rhombohedral Ba2AuSi in R3m
functional: HSEsol
D(E) averaged from about 0.4 eV below to about 0.4 eV above EF: 0.533 states/eV per atom

orthorhombic CuGeO3 in Pmma, Pt substituting for Cu, 1 in 6
functional: LDA
remark: not the ground state; doubtful: the moment doesn't fit the electron count, so bands are partly filled on this k-mesh
cell spin magnetic moment: 0.863 μB
maximum site-projected spin moment: 0.493 μB

tetragonal CaCo2BP in I4mm, Fe-on-Co substitution, site fraction 1/10
functional: HSE06
D(E) averaged from about 0.4 eV below to about 0.4 eV above EF: 0.231 states/eV per atom

huntite (CaMg3C4O12), P-on-O substitution (site 2 of 3), site fraction 1/24
functional: PBEsol
ΔE_sub: 6.9 eV

(10-11) rhombohedral LaY4Al2 surface in R-3m, 4.5 Å thick
functional: HISS
remark: doubtful: it includes the strain energy of another functional's geometry
surface energy per unit area: 1.3 J/m²

Ti4W in P21/m
functional: HSE12s
calculated band-gap energy: 0.0 eV

orthorhombic V4HfTiO10 in Amm2, neutral O vacancy (next to 2 Ti and 2 V), supercell of 48 atoms
functional: HSE06
average outward movement of the atoms coordinating the defect site: 0.029 angstrom
largest atomic shift in the host crystal: 0.068 angstrom

(010) orthorhombic AgAl3 surface in Pmmn, 4.0 Å thick
functional: r2SCAN+rVV10
work function φ: 4.6 eV

orthorhombic Ba3VO6 in Cmc2_1, Cs-on-Ba substitution (7-fold site), 8.33% Cs doping
functional: r2SCAN
unit cell dimension a: 10.51 angstrom
lattice parameter b: 13.37 angstrom
lattice parameter c: 5.741 angstrom
avg. dopant–NN distance (7 neighbors): 3.075 angstrom
relative change in mean atomic volume: 2.074 %

Fr2NbSeBr5 in I4mm, (100) surface, 7.6 Å film
functional: r2SCAN+SOC
remark: doubtful: it includes the strain energy of another functional's geometry
surface energy per unit area: 0.1 J/m²

ZrPdIn2 in P4/mmm, (110) surface, 6.8 Å film
functional: PBEsol
remark: doubtful
D(E) averaged from about 0.2 eV below to about 0.2 eV above EF: 0.719 states/eV per atom

(11-20) rhombohedral InGa4P4As surface in R3m, 7.9 Å thick
functional: PBEsol
surface energy per unit area: 0.7 J/m²

FeIr4Zn, (110)-oriented film, around 8 Å in thickness
functional: r2SCAN
remark: not the ground state
total magnetic moment per atom: 0.6 μ_B/atom

tetragonal NaAlSi in P4/nmm, neutral Al-on-Si antisite defect, 24-atom supercell, referenced to the pure elements
functional: WC
remark: doubtful: it includes the strain energy of another functional's geometry
formation energy E_f: 0.7 eV

(110) B2 AgCd surface, 14.1 Å thick
functional: r2SCAN+rVV10
remark: doubtful
D(E) averaged from about 0.2 eV below to about 0.2 eV above EF: 0.288 states/eV per atom

(11-20) rhombohedral Fe4Ni3 surface in R3m, 3.7 Å thick
functional: r2SCAN
surface energy per unit area: 2.3 J/m²